DFT results

We ran r2SCAN on an O atom (bonded to 1 In and 2 Ga; 3.05 Å from the defect) at interstitial H (charge -1; as H on metal; nearest metals Ga at 1.6 Å, In at 2.3 Å, Zn at 2.7 Å, Ga at 3.0 Å and Ga at 3.0 Å) in amorphous InGaZnO4 of low density (4.75 g/cm³) (remark: not checked against measurements; a learned potential made the glass; usually not the lowest form at this charge; includes a lasting rearrangement of the glass; without the cell's charged background, about 0.2 eV higher per unit of positive charge; with the core hole its sign may differ) and found that its initial-state O 1s binding-energy shift (relative to its element's mean in the defect-free film) is -0.17 eV and its initial-state O 1s binding-energy shift (relative to the same atom without the defect) is -0.04 eV.

We ran r2SCAN on an O atom (bonded to 2 In and 2 Zn; 3.11 Å from the defect) at interstitial H (charge +1; as a hydroxyl; nearest metals Zn at 2.4 Å, Zn at 2.5 Å, In at 2.6 Å, Ga at 2.6 Å and In at 2.7 Å) in amorphous In-Ga-Zn oxide (In:Ga:Zn = 1:3:2) (remark: not checked against measurements; a learned potential made the glass; without the cell's charged background, about 0.2 eV higher per unit of positive charge; with the core hole its sign may differ) and found that its initial-state O 1s binding-energy shift (relative to its element's mean in the defect-free film) is 0.20 eV and its initial-state O 1s binding-energy shift (relative to the same atom without the defect) is 0.06 eV.

When an O atom (bonded to 2 Ga and 1 Zn; 1.96 Å from the defect) at an O vacancy holding one H (charge +1; as H on metal; the missing O was bonded to 1 In, 2 Ga and 1 Zn; nearest metals Ga at 2.0 Å, Ga at 2.2 Å, Zn at 2.2 Å, In at 2.6 Å and Ga at 2.9 Å) in a-In–Ga–Zn–O with cation ratio In:Ga:Zn = 2:3:1 is calculated with r2SCAN (remark: not checked against measurements; a learned potential made the glass; includes a lasting rearrangement of the glass; without the cell's charged background, about 0.2 eV higher per unit of positive charge; with the core hole its sign may differ), the initial-state O 1s binding-energy shift (relative to its element's mean in the defect-free film) is 0.75 eV and the initial-state O 1s binding-energy shift (relative to the same atom without the defect) is 0.97 eV.

When an O atom (bonded to 1 In and 3 Zn; 3.42 Å from the defect) at an O vacancy (charge 0; the missing O was bonded to 1 In, 1 Ga and 2 Zn; nearest metals Ga at 1.7 Å, Zn at 1.7 Å, Zn at 1.9 Å, In at 2.8 Å and Ga at 3.5 Å) in a-In–Ga–Zn–O with cation ratio In:Ga:Zn = 1:3:6 is calculated with r2SCAN (remark: not checked against measurements; a learned potential made the glass; with the core hole its sign may differ), the initial-state O 1s binding-energy shift (relative to its element's mean in the defect-free film) is 0.57 eV and the initial-state O 1s binding-energy shift (relative to the same atom without the defect) is 0.11 eV.

We ran r2SCAN on an O atom (bonded to 1 In, 1 Ga and 2 Zn; 3.54 Å from the defect) at interstitial H (charge -1; as a hydroxyl; nearest metals Ga at 2.5 Å, In at 2.7 Å, In at 3.0 Å, In at 3.0 Å and In at 3.3 Å) in amorphous In-Ga-Zn oxide (In:Ga:Zn = 3:1:1) (remark: not checked against measurements; a learned potential made the glass; it may ionize in a larger cell; metals trap two of the electrons, and in HSE06 such forms are almost never as stable as charge +1; includes a lasting rearrangement of the glass; without the cell's charged background, about 0.2 eV higher per unit of positive charge; with the core hole its sign may differ) and found that its initial-state O 1s binding-energy shift (relative to its element's mean in the defect-free film) is 0.54 eV and its initial-state O 1s binding-energy shift (relative to the same atom without the defect) is 0.07 eV.

We ran r2SCAN on an O atom (bonded to 3 Ga and 1 Zn; to 1 Ga and 3 Zn without the defect; 2.38 Å from the defect) at an O vacancy holding one H (charge -1; as H on metal; the missing O was bonded to 2 Ga and 1 Zn; nearest metals Ga at 1.7 Å, Zn at 1.8 Å, Ga at 2.5 Å, Zn at 3.1 Å and Zn at 3.3 Å) in amorphous Ga-Zn oxide (Ga:Zn = 1:5) (remark: not checked against measurements; a learned potential made the glass; metals trap two of the electrons, and in HSE06 such forms are almost never as stable as charge +1; without the cell's charged background, about 0.2 eV higher per unit of positive charge; with the core hole its sign may differ) and found that its initial-state O 1s binding-energy shift (relative to its element's mean in the defect-free film) is -0.15 eV and its initial-state O 1s binding-energy shift (relative to the same atom without the defect) is -0.39 eV.

When an O atom (bonded to 1 In, 2 Ga and 1 Zn; 2.94 Å from the defect) at an O vacancy holding one H (charge -1; as H on metal; the missing O was bonded to 2 In, 1 Ga and 1 Zn; nearest metals Zn at 1.9 Å, Ga at 2.0 Å, In at 2.1 Å, In at 2.4 Å and Ga at 3.4 Å) in a-In–Ga–Zn–O with cation ratio In:Ga:Zn = 3:1:2 is calculated with r2SCAN (remark: not checked against measurements; a learned potential made the glass; it may ionize in a larger cell; metals trap two of the electrons, and in HSE06 such forms are almost never as stable as charge +1; without the cell's charged background, about 0.2 eV higher per unit of positive charge; with the core hole its sign may differ), the initial-state O 1s binding-energy shift (relative to its element's mean in the defect-free film) is 1.02 eV and the initial-state O 1s binding-energy shift (relative to the same atom without the defect) is -0.03 eV.

We ran r2SCAN on an O atom (bonded to 1 Ga and 3 Zn; to 1 Ga and 2 Zn without the defect; 3.20 Å from the defect) at interstitial H (charge +1; as a hydroxyl; nearest metals Zn at 2.4 Å, Zn at 2.4 Å, Zn at 2.5 Å, Zn at 2.7 Å and Zn at 2.8 Å) in a-In–Ga–Zn–O with cation ratio In:Ga:Zn = 1:1:4 (remark: not checked against measurements; a learned potential made the glass; without the cell's charged background, about 0.2 eV higher per unit of positive charge; with the core hole its sign may differ) and found that its initial-state O 1s binding-energy shift (relative to its element's mean in the defect-free film) is -0.15 eV and its initial-state O 1s binding-energy shift (relative to the same atom without the defect) is 0.30 eV.